Calculated properties

r2SCAN+rVV10//rev-vdW-DF2 gives the reaction Ni(CH2CHCH2)(Cp)* → Ni(cyclo[CCHCHCHCH])(CH2CHCH2)* + H* on Si-terminated NiSi2(111) precovered with 5.2 I per nm² (1.15 nm² cell) (remark: the same calculation in rev-vdW-DF2 missed its lab check on clean surfaces' barriers; the surface itself rearranges; DFT didn't follow the whole path) a reaction barrier measured from the adsorbed reactant of 2.23 eV and an energy of the activated complex relative to the reactant in the gas phase of 1.09 eV. rev-vdW-DF2 predicts that the reaction AlCl3* → AlCl2* + Cl* on Al/Ir-terminated IrAl(110) (remark: this method missed its lab check; the saddle is mainly another motion than the bond's breaking) has a reaction barrier measured from the adsorbed reactant of 0.26 eV and an energy of the activated complex relative to the reactant in the gas phase of -1.82 eV.